Crystal, System, Method, Remark, Result
gas-phase dissociative electron attachment e⁻ + PCl2(OtBu) → PCl2⁻ + OtBu, -, CCSD(T)//ωB97X-D3(BJ), not checked against measurements, 0 K thermochemical limit for the reaction 2.12 eV
Ru(0001) with no preadsorbed species, "band of the C-C stretch of CH bonded to two C and Ru (mixed with the skeletal bend at Ru bonded to two C and 9 Ru; bend of CH bonded to two C and Ru; the 3rd highest in wavenumber of 4 such; one mode per cell) at the reacting site after the step C5H5* → C5H4* + H* (earlier: Cp is adsorbed alone), 1.0 nm² cell", r²SCAN+rVV10, such values missed their lab check in r2SCAN+rVV10; the product may have lower forms, band position (harmonic approximation) 1009 cm-1; harmonic frequency of the deuterated isotopologue (D replacing H) 966 cm-1
the aqueous reaction CH3C(O)OOH + H16GeO2Si9 (SMILES [OH][Ge]1([OH])[SiH]2[SiH2][SiH]3[SiH2][SiH]([SiH2]2)[SiH2][SiH]1[SiH2]3) → CH3COOH + H16GeO3Si9 (SMILES [OH][Ge]1([OH])[O][SiH]2[SiH2][SiH]3[SiH2][SiH]([SiH2]2)[SiH2][SiH]1[SiH2]3), "undissociated molecules at 1 mol/L in pure water, no explicit solvent", LC-ωPBE-D3(BJ)/SMD//B3LYP-D4, checked against only a few measurements, ΔG at 25 °C -429.1 kJ/mol
bare monoclinic HfO2(001), "Si atom (bonded to 4 F, and to O of the surface) of intact adsorbed SiF4, coverage 0.95 per nm²", r²SCAN ΔSCF on r²SCAN+rVV10 geometries, "not checked against measurements; the surface is metastable, as it has a lower form; at best metastable, as a reacted form is lower; a bond of the surface opens", Si 2p3/2 binding energy shift relative to Si bonded to 4 F in gas-phase SiF₄ -1.72 eV; initial-state contribution to the Si 2p3/2 core-level shift relative to Si bonded to 4 F in gas-phase SiF₄ 0.35 eV; final-state relaxation contribution to the Si 2p3/2 chemical shift from silicon bonded to 4 fluorine atoms in the free SiF₄ molecule -2.07 eV
aluminum nitride AlN, "substitutional Re impurity at the Al site, net spin 1 μB at charge +3 and 2 μB at charge +2", r²SCAN, such values missed their lab check, "relaxation energy in charge state +3, from the equilibrium geometry of charge state +2 0.66 eV; HR factor, q = +3, starting at the q = +2 geometry 9.4; effective vibrational energy ħΩ of the charge +3 state along the +3/+2 configuration coordinate 60 meV; relaxation energy in charge state +2, from the equilibrium geometry of charge state +3 0.70 eV; HR factor, q = +2, starting at the q = +3 geometry 9.9; effective vibrational energy ħΩ of the charge +2 state along the +3/+2 configuration coordinate 61 meV"
isolated zinc adatom on an unsupported 2H-MoS₂ monolayer, -, r²SCAN+rVV10, -, favored charge state with the Fermi energy at the gap centre 0.00 e
CF₃CO adsorbed on O-precovered Ir(111) with 5.8 O atoms per nm², 1.03 nm² cell, optB88-vdW//rev-vdW-DF2, the same calculation in rev-vdW-DF2 missed its lab check on clean surfaces, "ΔE_form (ref. H₂O(g), CH₄(g), HF(g), H₂(g)) 3.74 eV; weakening of adsorption relative to the clean surface (positive if weaker) 0.25 eV"
an O vacancy with added F near the interface of Al2O3 on GaN(0001), "1.1 Å into the amorphous Al2O3 from interface 2, the N face, (000-1), of GaN against Al2O3", HSE, one site in one model; the defect moves or rebonds away from this site; not checked against measurements, "energy change upon passivation, with atoms supplied by or released as F₂ molecules and the Fermi energy at the center of the GaN bandgap (negative when exothermic) -5.94 eV; passivation reaction energy (negative if exothermic) from HF, releasing 1/2 H₂, Fermi level at mid-gap of GaN -3.03 eV"